First-principles data

Calculations on a Hf substitutional on Y in MgYRh (P31m) (1 in every 9 substituted) with PET-OMat-S (machine-learned potential) yield a substitution energy E_sub of 0.48 eV.
Calculations on a Zr substitutional on Cr in C11b Cr2Al (I4/mmm) (1 in every 18 substituted) with vdW-DF-cx (remark: doubtful: it includes the strain energy of another functional's geometry) yield a substitution energy E_sub of 1.37 eV.